First-principles data

When aluminum-doped HfO2, monoclinic P21/c polymorph, 6.25% cation-site substitution, 1.56% of O sites vacant as compensation (clamped to the polar phase's (001) plane at +2% biaxial strain, in its own lowest orientation, one quasi-random Hf30Al2O63 cell) is calculated with r²SCAN+rVV10, the volume per cation site is 34.16 Å³ and the mean in-plane stress (positive if tensile) is 0.5 GPa.

When a Cl atom (bonded to Hf; accepting an H bond from O; Cl-Hf 2.54 Å; one of 3 alike) of intact adsorbed HfCl4 on amorphous InGaZnO4 with 6.9 OH per nm² (coverage 0.86 per nm²) is calculated with r²SCAN+rVV10 (remark: one small patch, and a learned potential made the glass; the surface is metastable, as it has a lower form; a bond of the surface opens), the hydrogen-bond length from H to its acceptor (accepted from O) is 2.50 Å and the height above the adsorbate-free surface's top heavy atom is -1.3 Å.

When RP Sr3Hf2O7 ((001) film at -2% biaxial strain, space group C2/c) is calculated with PBEsol (remark: not checked against measurements), the lowest zone-center optical phonon (24-atom cell, no LO-TO splitting) is 58 cm-1 and the highest zone-center optical phonon (24-atom cell, no LO-TO splitting) is 832 cm-1.

When a Ti_Hf center in ferroelectric orthorhombic HfO2 (in its lowest form at each charge) is calculated with HSE06 (remark: not checked against measurements), the transition level above valence band (0/-1) is 3.71 eV, the pressure coefficient of the transition level's height above the valence band (0/-1) is 16 meV/GPa and the pressure coefficient of the transition level's depth below the conduction band (0/-1) is -7 meV/GPa.

We ran transition-state theory on optB88-vdW//r²SCAN+rVV10 on the reaction OH* + aniline → NHPh* + H2O on Si0.5Ge0.5(100), with OH on each dimer's Si and H on its Ge, on alternate sides of the row (1.22 nm² cell, gas at 10 Pa) (remark: r2SCAN+rVV10 missed its lab check on sticking probabilities; one random arrangement of the alloy; with estimated vibrations) and found that its log10 of the net rate per site in s⁻¹, ignoring competing reactions (150 °C) is -9.8, its log10 of the net rate per site in s⁻¹, ignoring competing reactions (250 °C) is -8.2, its log10 of the net rate per site in s⁻¹, ignoring competing reactions (350 °C) is -7.1 and its log10 of the net rate per site in s⁻¹, ignoring competing reactions (450 °C) is -6.3.

When antipolar Pbca Hf0.5Zr0.5O2 co-doped with 6.25% La and 6.25% Al on the cation sublattice and charge-compensated by 3.12% vacancies on the O sublattice (stress-free, one quasi-random Hf14Zr14La2Al2O62 cell) is calculated with HSE06 on r²SCAN+rVV10 geometries (remark: not checked against measurements), the computed band gap (counting any defect levels) is 5.28 eV.

When one Kr atom in amorphous HfSiO4 (at one cell's bottleneck, in a ring of 2 Hf, 5 Si and 7 O atoms, centred 2.26 Å from the nearest atom of the undisturbed glass, closest contact Kr to O 2.74 Å) is calculated with rev-vdW-DF2 on r²SCAN+rVV10 geometries (remark: not checked against measurements; a learned potential made the glass), the barrier to permeation (highest point of the easiest path through the glass, relative to the free gas) is 1.87 eV and the barrier to diffusion (highest point of the easiest path through the glass, relative to the lowest site) is 2.18 eV.

We ran r²SCAN+rVV10//rev-vdW-DF2 on PF adsorbed at the Ni-terminated (100) face of δ-Ni2Si, with axes b < a < c (remark: the same calculation in rev-vdW-DF2 missed its lab check) and found that its formation energy (against HF(g), PH3(g) and H2(g)) is -1.74 eV.